Calculated properties

At the HSE level, a Cu2BaSb2Se6(010) slab in P-1 (d_slab = 13.6 Å) shows an ionization potential of 5.79 eV.
At the GGA-PBEsol level, a (100) slab of cesium sodium mercury telluride (CsNaHgTe2) in I-4m2 (d_slab = 7.1 Å) shows an ionization potential of 3.91 eV.
At the HSE level, a (010)-oriented film of lithium metaplumbate (Li2PbO3) (roughly 14 angstroms thick) shows an ionization potential of 6.34 eV.
At the MS-PBEl level, a NaCl-type lithium iodide(110) slab (d_slab = 4.2 Å) shows an ionization potential of 6.50 eV. As measured, LiI (Fm-3m) has an ionisation energy of 7.3 eV (photoemission threshold).
According to GGA-PBEsol, a Hg2As3Br(100) slab in C2/c (d_slab = 8.0 Å) has an ionization potential of 5.21 eV.
At the HSE level, Tl_Cd in a sheet of cadmium(II) bromide (CdBr2) (1/12 substitution) shows an ionization potential of 6.65 eV.
According to r²SCAN, a (010) slab of potassium tetrafluoromanganate(III) (KMnF4) in P21/c (d_slab = 7.7 Å) has an ionization potential of 5.83 eV.
According to SCAN+rVV10, a (010) slab of zirconium titanium telluride (ZrTiTe3) in P21/m (d_slab = 7.6 Å) has an ionization potential of 4.74 eV.
At the HSE level, a (100) slab of calcium gold bismuth selenide (CaAuBiSe3) in P21/m (d_slab = 15.1 Å) shows an ionization potential of 5.28 eV.
According to HSE, a (001) slab of cesium manganese tin telluride (Cs2MnSnTe4) in Fddd (d_slab = 6.3 Å) has an ionization potential of 4.79 eV.
According to r2SCAN+D3(BJ)-ATM, the (010) surface of In5AsSb4 in Cm (6.8 Å film) has an ionization potential of 4.87 eV.
At the WC level, an ordered Cd0.5Zn0.5S0.75Te0.25(11-20) slab in R3m (d_slab = 10.1 Å) shows an ionization potential of 5.26 eV.